Computed values

Within r2SCAN+rVV10 with HSE06 band edges, P212121 BeO2H2(001) on Cmce Ba2PdF6(100) is found to have a band offset VBM(BeO2H2) − VBM(Ba2PdF6) of -0.768 eV and a band offset CBM(BeO2H2) − CBM(Ba2PdF6) of 2.81 eV.